crystal	theory	remark	hopping diffusion barrier in the easiest direction [eV]
single Co adatom on Pd-substituted Cu(111) (Pd in 1/4 of the top layer)	r²SCAN+rVV10	not checked against measurements; the added element's arrangement is assumed	0.146